Simulation summary

## SnNi₂Zr₂ (P4₂/mnm, no. 136), (100) face, film thickness 10.5 Å
HSEsol results
remark: doubtful: it includes the strain energy of another functional's geometry
γ_surf: 2.2 J/m²

## CrLa₂O₆ (C2/c, no. 15), (001) face, film thickness 4.0 Å
HSE06 results
γ_surf: 0.7 J/m²

## AgHfSc (Pnma, no. 62), (100) face, film thickness 9.5 Å
r2SCAN+D3(BJ)-ATM results
γ_surf: 1.8 J/m²

## AlCr₄Nb₅ (P4/mmm, no. 123), (101) face, film thickness 12.2 Å
HSE06 results
remark: doubtful: it includes the strain energy of another functional's geometry
γ_surf: 1.4 J/m²

## Zn₃Pd (Pm3̄m, no. 221), (111) face, film thickness 6.6 Å
PBEsol results
γ_surf: 1.1 J/m²

## TaMoVO₆ (P4̄2₁m, no. 113), (101) face, film thickness 8.3 Å
MS1 results
remark: doubtful: it includes the strain energy of another functional's geometry
γ_surf: 1.5 J/m²

## Sn₆In₂CuAu₃ (P3̄m1, no. 164), (101̄0) face, film thickness 11.4 Å
PET-MAD-S 1.6 (machine-learned potential) results
γ_surf: 0.6 J/m²

## Ga₃InLa₄ (R3̄m, no. 166), (112̄0) face, film thickness 5.3 Å
PET-MAD-S 1.6 (machine-learned potential) results
remark: doubtful: the cells may differ in a second way, such as a distortion that only some of them made, so their differences needn't come from the stated change
γ_surf: 0.9 J/m²

## CuPt₅ (P4/mmm, no. 123), (110) face, film thickness 7.8 Å
EAM (force field) results
γ_surf: 2.3 J/m²

## VMoC (P3m1), (11-20) surface, 5.9 Å film
MACE-MPA-0 (machine-learned potential) results
γ_surf: 2.9 J/m²

## Y2PdGa (P4/mmm), (110) surface, 9.9 Å film
r2SCAN+SOC results
γ_surf: 1.1 J/m²

## Al₂Zn₃Ag₃ (C2/m, no. 12), (010) face, film thickness 11.4 Å
HSE06 results
remark: doubtful: it includes the strain energy of another functional's geometry
γ_surf: 0.7 J/m²